Simulation summary

Crystal & Space group & System & Method & Remark & Result \\
\hline
4H-SiC & - & interstitial H atom next to a C antisite on the Si site, 4H polytype, charge 0, Cs symmetry, local vibrational mode: the 3rd highest of 5, a bend or wag of H across its bond to C & RPBE at r²SCAN's lattice & - & harmonic frequency 992 cm^-1 \\
Y,Gd-codoped polar orthorhombic (Pca2_1) HfO2 with Y on 3.12% and Gd on 3.12% of the cation sites and compensating vacancies on 1.56% of the O sites & - & unstressed, disorder represented by a single Hf30YGdO63 quasirandom cell & HSE06 hybrid DFT & not checked against measurements & isotropic aggregate bulk modulus, (K_V + K_R)/2 210 GPa; arithmetic mean of the Voigt and Reuss shear moduli 108 GPa \\
gas-phase reaction Zr(NMe2)(OMe)3 → Zr(NMe2)(OMe)2 + OMe & - & - & a collision-limit estimate on CCSD(T)//PBE0-D3(BJ) & not checked against measurements & log10 of the upper limit to the high-pressure-limit rate constant (s⁻¹) at 200 °C -33.1; log10 of the upper limit to the high-pressure-limit rate constant (s⁻¹) at 300 °C -24.0; log10 of the upper limit to the high-pressure-limit rate constant (s⁻¹) at 400 °C -17.6 \\
zinc-blende InAs & F-43m & vacancy on As's site, charge +3 & HSE06 (partly with r²SCAN force constants) + T-matrix & not checked against measurements; the defect's scattering is probably a little low; a weak resonance can come from the cell's size; a lower structure may have been missed; this charge state may not be the stable one & resonance frequency for phonon scattering 2.5 THz \\
gaseous AlO(OH) & - & name: hydroxooxoaluminium & binary-encounter-Bethe (BEB) theory on Hartree-Fock orbitals with an ωB97M-V threshold & not checked against measurements & ⟨σ_ion v⟩ for Maxwellian electrons at kT_e = 2 eV 2.1e-16 m³/s; ⟨σ_ion v⟩ for Maxwellian electrons at kT_e = 3 eV 1.6e-15 m³/s; ⟨σ_ion v⟩ for Maxwellian electrons at kT_e = 5 eV 9.3e-15 m³/s; ⟨σ_ion v⟩ for Maxwellian electrons at kT_e = 10 eV 4.5e-14 m³/s \\
AlN(10-10), with one NH2 on each top Al and one H on each top N, after adsorbing 4.3 HF per nm² & - & lateral cell area of 0.93 nm² & r²SCAN+rVV10 & - & mean Bader charge of added F bonded to 1 Al -0.90 e; d_F-Al (avg.), added F bound to 1 Al 1.711 Å \\
a free-standing (100) film of 4 cation layers cut from polar orthorhombic (Pca21) HfO2 & - & polar axis c, with 2 H2O taken up on each face per 25 Å² cell & LDA on r²SCAN+rVV10 geometries & the same calculation in r2SCAN+rVV10 missed its lab check & E_surf (mean of both faces, relative to the crystal and free H2O at 0 K) -0.4 J/m²; reaction energy per H2O taken up by the bare film (negative if exothermic) -1.818 eV \\
gaseous LaEtCl & - & name: chloro(ethyl)lanthanum & ωB97M-V//ωB97X-D3(BJ) & not checked against measurements & adiabatic ionization potential 5.18 eV \\
metal-ferroelectric-metal stack of (111)-oriented Pca2_1 Hf0.5Zr0.5O2 and Rh(111) electrodes at zero bias & - & 6 cation planes thick, ordered alloy, fcc Rh strained to fit the film, abrupt single-domain model, polarization counted from cubic fluorite, polarized from bottom to top, with one O vacancy just under cation plane 2 from the bottom (by its place in the cubic fluorite), on a site that is threefold in the bulk, one per 45 Å², neutral cell & r²SCAN+rVV10 & not checked against measurements; the defect is spread over several sites & relaxed d_min(vac–Zr) 2.46 Å; relaxed d_min(vac–O) 1.62 Å; relaxed d_min(vac–Hf) 2.06 Å \\
gaseous SnMe2F & - & name: fluorodimethyltin & ωB97M-V//ωB97X-D3(BJ) & - & Sn 5p AO contribution to the excess-electron MO (optimized anion) 44 %; Sn 5s AO contribution to the excess-electron MO (optimized anion) 24 %; C 2p AO contribution to the excess-electron MO (optimized anion) 17 %; H 1s AO contribution to the excess-electron MO (optimized anion) 5 %; F 2p AO contribution to the excess-electron MO (optimized anion) 4 %; r_rms of the extra electron's orbital in the relaxed anion 2.0 Å \\
Sr3Ge2N2 & P21/m & r2SCAN structure, axes b < a < c & HSE06 hybrid DFT & - & average Fermi velocity 6.39 ×10⁵ m/s \\
an intermediate of the gas-phase ligand exchange MoF6 + TiCl4 → MoClF5 + TiCl3F & - & singlet, with both the old and the new bonds & PW6B95-D3(BJ)//ωB97X-D3(BJ) & not checked against measurements & 298 K enthalpy referenced to the isolated reactants 33.2 kJ mol⁻¹ \\
gaseous [In(OMe)3]2 & - & - & PBE0-D3(BJ) & - & dipole moment of the molecule, μ 1.63 D; HOMO level -7.44 eV; calculated frontier orbital energy gap 5.69 eV; zero-point vibrational energy 654.5 kJ mol⁻¹; standard-state entropy at 298 K 715 J/(mol K); harmonic ν̃ of the most intense IR band 1081 cm^-1 \\
missing oxygen atom in amorphous In-Ga-Zn oxide with In, Ga and Zn in the atomic ratio 3:1:1 & - & 168-atom model no. 8 & HSE06 hybrid DFT & a learned potential made the glass; not checked against measurements & percolation barrier for migration, referenced to the deepest site, charge +2 1.53 eV \\
SiH2I2(a) → SiH2I(a) + I(a) on CoSi(100)-Co/Si & - & - & r²SCAN+rVV10//rev-vdW-DF2 & the same calculation in rev-vdW-DF2 missed its lab check; it probably has a faster way to split; the slab's lower magnetic state isn't used & E_a,app (from the gas-phase reactant) -2.60 eV \\
klockmannite CuSe & - & r2SCAN-relaxed structure & PBEsol + Boltzmann transport with a constant relaxation time & the same calculation in r2SCAN missed its lab check on Hall coefficients for a constant mean free path; so anisotropic that a polycrystal's value can lie far from the mean & normal Hall coefficient at 295 K (low field along a, negative for n-type conduction) 4.45 ×10⁻¹⁰ m³/C; normal Hall coefficient at 295 K in a weak magnetic field parallel to c (negative for n-type conduction) 7.48 ×10⁻¹⁰ m³/C; ordinary ⟨R_H⟩ (295 K, B → 0, orientation average) 5.46 ×10⁻¹⁰ m³/C \\